Calculated properties

With DFT-r2SCAN, we obtain for the NbIr4Al5(1 0 1) surface (P4/mmm, No. 123) (8.7 Å slab) a mean NN distance of 2.513 Å, a separation of the film's two opposite outermost atomic planes of 7.926 Å and a minimum atomic pair distance r_min of 2.444 Å.
With PET-OMat-S (machine-learned potential), we obtain for the YMn2Ge2(1 0 0) surface (I4/mmm, No. 139) (7.8 Å slab) a γ_surf of 1.6 J m-2.